First-principles data

formula  symmetry  system  theory  remark  result
amorphous oxide with a metal composition of In:Ga:Zn = 2:1:1  -  In atom (neighbours O at 2.10, 2.12, 2.28, 2.32 and 2.34 Å; H at 1.82 Å; nearest metal In at 3.15 Å; 1.81 Å from the defect) at an O vacancy holding one H (charge -1; as H on metal; the missing O was bonded to 3 In and 1 Ga; nearest metals In at 1.8 Å, In at 2.4 Å, Ga at 2.6 Å, In at 3.5 Å and In at 3.6 Å)  r2SCAN ΔSCF  not checked against measurements; a learned potential made the glass; it may ionize in a larger cell; metals trap two of the electrons, and in HSE06 such forms are almost never as stable as charge +1; includes a lasting rearrangement of the glass; without the cell's charged background, about 0.2 eV higher per unit of positive charge  In 3d BE shift vs. mean In BE of the defect-free film -0.32 eV
the gas-phase dissociative ionization e⁻ + InMe3(PMe3) → InMe3⁺ + PMe3 + 2 e⁻  -  -  ωB97M-V//ωB97X-D3(BJ)  not checked against measurements  thermochemical onset at 0 K 8.76 eV
rhombohedral YOF  R-3m  Ga on Y's site  r2SCAN with HSE06 band edges  a further charge may be stable  highest stable defect charge state 0.00 e; lowest stable charge state q -2 e
[Cu(C5HF6O2)(H2O)2] in water  -  distorted tetrahedral, singlet, ligand bound by 2 carbonyl O; ligand, in any protonation state: hexafluoroacetylacetonate  ωB97M-V/SMD//B3LYP-D4 with no outer waters  -  highest occupied orbital eigenvalue εH -8.230 eV; LUMO energy level (E_LUMO, potentially a diffuse state) -0.005 eV; implicit-solvent free energy of solvation -64.1 kJ/mol; total dipole moment 7.78 D
gaseous Te(OiPr)  -  name: isopropoxotellurium  ωB97M-V//ωB97X-D3(BJ)  not checked against measurements  IE_ad 8.07 eV
tetramethylethylenediamine adsorbed on hydroxylated α-Al2O3(0001), with 15.3 bridging OH per nm²  -  coverage 0.73 per nm², intact  r2SCAN+rVV10  -  length of the shortest O-H···N H-bond, measured from the surface H atom to the acceptor 1.86 Å; largest C-N bond length change upon adsorption 0.011 Å
Ni_Pt point defect in suspended monolayer 1T-PtSe2  -  -  dielectric-dependent range-separated hybrid r2SCAN  such values missed their lab check  (0/-) thermodynamic transition level above the valence band edge 1.80 eV; (0/-) thermodynamic transition level below the conduction band edge 0.67 eV; CTL (0/-1) w.r.t. vacuum -4.64 eV; (-/2-) thermodynamic transition level above the valence band edge 2.63 eV; (-/2-) thermodynamic transition level below the conduction band edge -0.16 eV; CTL (-1/-2) w.r.t. vacuum -3.81 eV
wurtzite GaN  P6_3mc  Ni incorporated on the Ga sublattice  r2SCAN with HSE06 band edges  this method missed its lab check on levels  zero-phonon line (ZPL) for hole capture at q = -1 2.12 eV; lattice reorganization energy λ (h⁺ capture, initial q = -1) 0.39 eV; average phonon energy for hole capture in charge state -1 68 meV; Huang–Rhys factor S (lower bound, hole capture, q = -1) 5.8; classical hole capture barrier (q = -1) 1.88 eV; emission bandwidth at room temperature for hole capture by a center of charge -1 0.42 eV